According to LDA on r2SCAN+rVV10 geometries, a slab model of the orthorhombic Pca21 Hf0.5Zr0.5O2 (011) surface (free-standing, 8 cation layers) (polar axis c, Hf and Zr in alternate planes, 1×2 cell, with 1 × (O²⁻ added on the positive face and O²⁻ taken off on the negative face) per 75 Å² cell) (remark: not checked against measurements; the bare film is only metastable) has an energy change from the bare film (per pair of charges put on the faces, negative if favorable) of -1.129 eV.
According to PBEsol on r2SCAN+rVV10 geometries, a slab model of the orthorhombic Pca21 ZrO2 (001) surface (free-standing, 6 cation layers) (polar axis c, 1×2 cell, with 1 × (O²⁻ added on the positive face and O²⁻ taken off on the negative face) per 53 Å² cell) (remark: not checked against measurements; it may have no barrier to the lower form; rough, as the bare film leaves this phase; only metastable) has an energy change from the bare film (per pair of charges put on the faces, negative if favorable) of 2.458 eV.
According to PBEsol on r2SCAN+rVV10 geometries, a free-standing (001) film of 6 cation layers cut from polar orthorhombic (Pca21) HfO2 (polar axis c, with 1 × (O replaced by 2 F) on each face per 26 Å² cell, faces named by its polarization as cut) (remark: not checked against measurements; the film left that phase as it relaxed, and what it became depends on the search; rough, as the bare film leaves this phase) has an energy change from the bare film (per O replaced by 2 F, taking up HF and giving off H2O, negative if favorable) of -2.625 eV.